DFT results

| Compound | Symmetry | Case | Theory | Remark | Result |
|---|---|---|---|---|---|
| silica | P3_121 | α-quartz phase, (10-10) biaxial tension with equal in-plane strains, zero out-of-plane normal stress | RPBE | - | mean in-plane true stress σ∥ (biaxial ε = 0.8%) 0.79 GPa; mean in-plane true stress σ∥ (biaxial ε = 2%) 2.81 GPa; mean in-plane true stress σ∥ (biaxial ε = 2.5%) 3.85 GPa; mean in-plane true stress σ∥ (biaxial ε = 3%) 4.86 GPa; mean in-plane true stress σ∥ (biaxial ε = 4%) 6.90 GPa; mean in-plane true stress σ∥ (biaxial ε = 6%) 10.9 GPa |
| copper | Fm-3m | (110) biaxial tension, equal in-plane strains, zero out-of-plane normal stress | DFT (PBEsol) | - | mean in-plane true stress σ∥ (biaxial ε = 0.8%) 2.27 GPa; mean in-plane true stress σ∥ (biaxial ε = 2%) 5.50 GPa; mean in-plane true stress σ∥ (biaxial ε = 4%) 10.3 GPa; mean in-plane true stress σ∥ (biaxial ε = 6%) 14.5 GPa |
| tungsten disilicide | I4/mmm | C11b-type, under equal biaxial tensile strains in (100), zero stress normal to the plane | RPBE | past the first instability in r2SCAN | mean in-plane true stress σ∥ (biaxial ε = 10%) 28.0 GPa; mean in-plane true stress σ∥ (biaxial ε = 11.2%) 28.6 GPa; mean in-plane true stress σ∥ (biaxial ε = 12%) 28.5 GPa; mean in-plane true stress σ∥ (biaxial ε = 12.5%) 28.0 GPa; mean in-plane true stress σ∥ (biaxial ε = 13%) 26.9 GPa; mean in-plane true stress σ∥ (biaxial ε = 14%) 22.5 GPa |
| molybdenum disilicide | I4/mmm | C11b-type, under equal biaxial tensile strains in (110), zero stress normal to the plane | DFT (PBEsol) | - | mean in-plane true stress σ∥ (biaxial ε = 0.8%) 4.31 GPa; mean in-plane true stress σ∥ (biaxial ε = 2%) 10.1 GPa; mean in-plane true stress σ∥ (biaxial ε = 4%) 17.9 GPa; mean in-plane true stress σ∥ (biaxial ε = 6%) 23.9 GPa; mean in-plane true stress σ∥ (biaxial ε = 8%) 28.4 GPa |
| silicon carbide | P6_3mc | polytype 4H, balanced biaxial tensile strain parallel to (10-10), thickness free to relax | RPBE | past the first instability in r2SCAN | mean in-plane true stress σ∥ (biaxial ε = 16%) 41.4 GPa; mean in-plane true stress σ∥ (biaxial ε = 18%) 41.8 GPa; mean in-plane true stress σ∥ (biaxial ε = 20%) 41.7 GPa; mean in-plane true stress σ∥ (biaxial ε = 22%) 40.8 GPa |
| gallium(III) oxide | C2/m | β-gallia type, b < c < a setting, β = 104°, biaxially strained with εxx = εyy ≥ 0 and σzz = 0, z normal to (010) | DFT (PBEsol) | past the first instability in r2SCAN | mean in-plane true stress σ∥ (biaxial ε = 8%) 20.9 GPa; mean in-plane true stress σ∥ (biaxial ε = 9%) 22.0 GPa; mean in-plane true stress σ∥ (biaxial ε = 9.5%) 22.0 GPa; mean in-plane true stress σ∥ (biaxial ε = 10%) 22.0 GPa; mean in-plane true stress σ∥ (biaxial ε = 12%) 21.5 GPa |
| NiSi | Pnma | MnP-type structure, axes b < a < c, in biaxial tension in (010), equal strains in the plane, free along its normal | r2SCAN meta-GGA | not well converged with the k-mesh, so an early peak may not be real | mean in-plane true stress σ∥ (biaxial ε = 4%) 3.22 GPa; mean in-plane true stress σ∥ (biaxial ε = 6%) 5.11 GPa; mean in-plane true stress σ∥ (biaxial ε = 8%) 7.10 GPa; mean in-plane true stress σ∥ (biaxial ε = 10%) 10.5 GPa; mean in-plane true stress σ∥ (biaxial ε = 12%) 14.4 GPa; mean in-plane true stress σ∥ (biaxial ε = 14%) 17.9 GPa |